DFT results

Task: estimate the optPBE-vdW result for Zr substituting for Ta (next to 12 Cr, 3 Hf and 1 Ta) in HfTa2Cr8Al in P3m1 (1 in 6).
Answer: D(E) averaged from about 0.4 eV below to about 0.4 eV above E_F 0.849 states/eV per atom